Computed values

amorphous TiO2 with adsorbed O-Ru(C6H6)(chd·H)* (OH density 4.1 per nm²) from the addition of Ru(C6H6)(chd) to O-H* with no gas-phase byproduct, H2 adsorbed, at a gas pressure of 10 Pa, in a 1.46 nm² simulation cell | transition-state theory on HSE06-D3(BJ)//r2SCAN+rVV10 (remark: not checked against measurements; one patch of a glass that a learned potential made) | log10 of the equilibrium site occupancy (fraction of sites) by the intact molecule at 250 °C, neglecting reactions: -7.4
θ-phase TaN(0001) capped by one monolayer of NH in the next N positions, reaction N-H* + Hf(NMe2)4 → N-Hf(NMe2)3* + HNMe2 (Hf(NMe2)4 = tetrakis(dimethylamido)hafnium), at a gas pressure of 10 Pa, in a 0.89 nm² simulation cell | transition-state theory on rev-vdW-DF2//r2SCAN+rVV10 (remark: this method missed its lab check on sticking probabilities; crowded by its periodic images; its electronic state is in doubt) | log10 of the reaction probability at 250 °C: -12.5
clean W(110), bis(acetylacetonato)dioxomolybdenum adsorbed on a full inhibitor layer of (dimethylamino)trimethylsilane (bound by SiMe3(NMe2) → SiC5H14N* + ½ H2; 2.0 per nm²), supercell area of 1.48 nm² | transition-state theory on optB88-vdW//r2SCAN+rVV10 (remark: not checked against measurements; the inhibitors move aside, over an unknown barrier; with estimated vibrations) | Arrhenius activation energy of molecular desorption at 250 °C: 2.63 eV | log10(k_des/s⁻¹) for molecular desorption at 150 °C: -8.5 | log10(k_des/s⁻¹) for molecular desorption at 250 °C: -2.5 | log10(k_des/s⁻¹) for molecular desorption at 350 °C: 1.6
bare TiN(100), reaction [C4H9S]* + Mo(MeCp)(CO)2(NO) → [C4H9S]Mo(MeCp)(CO)(NO)* + CO (Mo(MeCp)(CO)2(NO) = dicarbonyl(methylcyclopentadienyl)(nitrosyl)molybdenum) at a full inhibitor layer of butanethiol (bound by BuSH → C4H9S* + ½ H2; 5.6 per nm²), 1.78 nm² cell, gas at 10 Pa | transition-state theory on optB88-vdW//r2SCAN+rVV10 (remark: not checked against measurements; from a constrained structure, not a true saddle; the reference layer relaxed to a lower form; with estimated vibrations) | Arrhenius activation energy Ea with the adsorbed state as initial state, T = 250 °C: 4.35 eV | log10(k/s⁻¹) from the adsorbed state at 250 °C: -31.5
a-SiO2 slab with 4.1 surface OH per nm², tris(methylcyclopentadienyl)yttrium adsorbed, at a gas pressure of 10 Pa, in a 1.45 nm² simulation cell | transition-state theory on r2SCAN+rVV10 (remark: not checked against measurements; one patch of a glass that a learned potential made; the slab has a lower form) | log10 of the equilibrium site occupancy (fraction of sites) by the intact molecule at 250 °C, neglecting reactions: -3.0
Ru(0001), with a full layer of H in fcc hollows, reaction MoF6 → MoF5* + F*, 1.01 nm² cell | optB88-vdW//r2SCAN+rVV10 (remark: r2SCAN+rVV10 missed its lab check on barriers; the saddle may be that of another motion) | apparent barrier (transition state vs. separated reactants): 1.02 eV
aminated m-HfO2(001) with 3.8 bridging NH2/nm² and 3.8 bridging OH/nm², reaction N-H* + HfCl4 → N-HfCl3* + HCl at a full inhibitor layer of butanethiol (bound by BuSH + NH2* → C4H9S* + NH3; 3.8 per nm²), less one molecule per cell,, at a gas pressure of 10 Pa, in a 1.06 nm² simulation cell | transition-state theory on ωB97M-V//r2SCAN+rVV10 (remark: not checked against measurements; an unconfirmed saddle; the slab has a lower form; with estimated vibrations) | log10 of the net rate per site in s⁻¹ at 150 °C, ignoring competing reactions: -14.4 | log10 of the net rate per site in s⁻¹ at 250 °C, ignoring competing reactions: -9.1 | log10 of the net rate per site in s⁻¹ at 350 °C, ignoring competing reactions: -5.5
amorphous InGaZnO4 with 6.9 OH per nm², reaction MoOCl4 → MoOCl3* + Cl*, 1.16 nm² cell, gas at 10 Pa | transition-state theory on ωB97M-V//r2SCAN+rVV10 (remark: r2SCAN+rVV10 missed its lab check on sticking probabilities; a higher saddle may lie on the way; includes a rearrangement of the surface; one patch of a glass that a learned potential made; other bonds change too; the adsorbed molecule has a nearly broken bond; the slab has a lower form) | Arrhenius activation energy Ea with the adsorbed state as initial state, T = 250 °C: 0.52 eV | log10(k/s⁻¹) from the adsorbed state at 250 °C: 6.8 | log10(r_fwd / s⁻¹) per site at 250 °C, reverse reaction neglected: 4.2
clean Cu(111), tricarbonyl(trimethylenemethane)ruthenium adsorbed on a full inhibitor layer of pivalic acid (bound by tBuCOOH → C5H9O2* + ½ H2; 3.4 per nm²), less one molecule per cell,, at a gas pressure of 10 Pa, in a 1.48 nm² simulation cell | transition-state theory on optB88-vdW//r2SCAN+rVV10 (remark: not checked against measurements; the inhibitors move aside, over an unknown barrier; with estimated vibrations) | log10 of the equilibrium site occupancy (fraction of sites) by the intact molecule at 250 °C, neglecting reactions: -9.3
wurtzite CoO(0001) with 5.7 bridging OH per nm² (a model of cobalt's native oxide), reaction MoCl5 → MoCl4* + Cl* at a full inhibitor layer of 3-hexyne (bound by hexyne + H* → C6H11*; 2.8 per nm²), 1.40 nm² cell, gas at 10 Pa | transition-state theory on r2SCAN+rVV10 (remark: not checked against measurements; from a constrained structure, not a true saddle; its electronic state is in doubt; with estimated vibrations) | common logarithm of the rate coefficient for the reverse process (per second) at 400 °C: 3.2
amorphous Al2O3 with 7.2 F per nm², bis(ethylcyclopentadienyl)ruthenium adsorbed, 1.11 nm² cell | ωB97M-V//r2SCAN+rVV10 (remark: not checked against measurements; one patch of a glass that a learned potential made; the slab has a lower form) | adsorption energy for molecular (undissociated) adsorption, negative if favourable: -1.31 eV
Si0.5Ge0.5(100)-(2×1), with one H on each dimer atom, reaction Si-H* + SiH3Cl → Si-Cl* + SiH4, 1.22 nm² cell, gas at 10 Pa | transition-state theory on r2SCAN+rVV10 (remark: this method missed its lab check on sticking probabilities; one random arrangement of the alloy; with estimated vibrations) | log10 of the forward prefactor in s⁻¹ at 250 °C, with the adsorbed state as the initial state: 12.4 | log10(k/s⁻¹) from the adsorbed state at 250 °C: -3.6
amorphous MoO3 with 4.1 OH per nm² (a model of molybdenum's native oxide), carrying the product of O-H* + MoO2(acac)2 → O-MoO2(acac)* + Hacac, reaction MoO2(acac)* + H2 → MoHO2* + Hacac, supercell area of 1.46 nm² | HSE06-D3(BJ)//r2SCAN+rVV10 (remark: not checked against measurements; from a constrained structure, not a true saddle; one patch of a glass that a learned potential made; the precursor's own reaction is doubtful) | activation energy from the adsorbed state: 1.56 eV | apparent barrier (transition state vs. separated reactants): 1.45 eV
a-Si3N4 with 4.3 NH2/nm² and 4.3 NH/nm², bis(1-dimethylamino-2-propoxo)nickel adsorbed, supercell area of 2.33 nm² | transition-state theory on rev-vdW-DF2//r2SCAN+rVV10 (remark: not checked against measurements; a lower, reacted state exists; one patch of a glass that a learned potential made; the slab has a lower form) | Arrhenius activation energy of molecular desorption at 250 °C: 0.94 eV | log10(k_des/s⁻¹) for molecular desorption at 150 °C: 7.5 | log10(k_des/s⁻¹) for molecular desorption at 250 °C: 9.7 | log10(k_des/s⁻¹) for molecular desorption at 350 °C: 11.1 | log10(k_des/s⁻¹) for molecular desorption at 450 °C: 12.1
clean TiC(100) surface, tricarbonyl(trimethylenemethane)ruthenium adsorbed on a full inhibitor layer of butanethiol (bound by BuSH → C4H9S* + H*; 2.5 per nm²), less one molecule per cell,, supercell area of 1.21 nm² | rev-vdW-DF2//r2SCAN+rVV10 (remark: not checked against measurements) | adsorption energy for molecular (undissociated) adsorption, negative if favourable: -1.39 eV
model native oxide of W: a-WO3, 4.1 OH nm⁻², reaction O-H* + MoO2Cl2 → O-MoO2Cl* + HCl at a full inhibitor layer of butylphosphonic acid (bound by BuPO3H2 + OH* → PC4H10O3* + H2O; 1.4 per nm²), less one molecule per cell,, supercell area of 1.46 nm² | r2SCAN+rVV10 (remark: not checked against measurements; a lower path may exist; from a constrained structure, not a true saddle; one patch of a glass that a learned potential made; the constraint may raise the top) | apparent barrier (transition state vs. separated reactants): -0.03 eV | activation energy from the adsorbed state: 0.84 eV | ETS(inhibited) − ETS(uninhibited), each at its best site: 0.26 eV
Si(100)-2×1:Cl, with a single Cl on every dimer atom, reaction Cl* + Hf(MeCp)2Me(OMe) → Me* + Hf(MeCp)2Cl(OMe) (Hf(MeCp)2Me(OMe) = methoxo(methyl)bis(methylcyclopentadienyl)hafnium), supercell area of 1.18 nm² | optB88-vdW//r2SCAN+rVV10 (remark: r2SCAN+rVV10 missed its lab check on barriers; a lower path may exist; the saddle covers only part of the step) | activation energy from the adsorbed state: 0.64 eV | apparent barrier (transition state vs. separated reactants): -0.20 eV
product state of Mo(cht)(CO)3 → Mo(cht)(CO)2* + CO on amorphous Ta2O5 with 4.7 OH per nm², reaction Mo(cht)(CO)2* + H2 → Mo(cht)(CO)2(H2) (which leaves the surface), at a gas pressure of 10 Pa, in a 1.27 nm² simulation cell | transition-state theory on r2SCAN+rVV10 (remark: not checked against measurements; one patch of a glass that a learned potential made; the slab has a lower form) | Arrhenius activation energy Ea with the adsorbed state as initial state, T = 250 °C: 0.84 eV | log10 of the forward prefactor in s⁻¹ at 250 °C, with the adsorbed state as the initial state: 12.8 | log10(k/s⁻¹) from the adsorbed state at 250 °C: 4.7 | common logarithm of the rate coefficient for the reverse process (per second) at 250 °C: 10.1 | Ea,des of the gaseous product at 250 °C (Arrhenius): 1.07 eV | log10 of the pre-exponential factor for product desorption in s⁻¹ at 250 °C: 18.7